DFT results

crystal; space group; functional; result
C29H28O4; #82; r2SCAN with spin–orbit coupling; "spin splitting of the valence band 0.00 meV; SOC-induced conduction-band spin splitting 0.00 meV"
Sr2Ni4ZnAs3; #115; DFT (r2SCAN); compression modulus 100 GPa